| crystal | space group | theory | result | experiment |
|---|---|---|---|---|
| spinel MnFe$_2$O$_4$ | Fd$\bar{3}$m | hybrid DFT (HSE06) | lattice parameter along the a axis 8.508 Å | a = 8.457 Å (spinel) |
| Hf$_3$Ge$_2$ | P4/mbm | PET-OMATPES (a learned potential that was trained on r²SCAN), at its own relaxed structure and not DFT's | E$_f$ -0.77 eV atom⁻¹ | - |